Computed values

- CuH6LiSr2 (I4/mmm): r²SCAN calculated minimum direct band gap 0.88 eV
- NOF3 (trifluoramine oxide) (Cc): HSE calculated minimum direct band gap 7.71 eV
- LiZrPtTl (F-43m): HSE calculated minimum direct band gap 2.11 eV
- Br3GaPb (R3c): HSE calculated minimum direct band gap 3.05 eV
- BHg2O3 (C2): r2SCAN+rVV10 calculated minimum direct band gap 2.56 eV
- Cd2At2IO9(IO3) (P21): r2SCAN+rVV10 calculated minimum direct band gap 3.47 eV
- CsO8ScW2 (P-3m1): HSE calculated minimum direct band gap 5.83 eV
- Br6GeSn2 (R-3m): HSE calculated minimum direct band gap 2.47 eV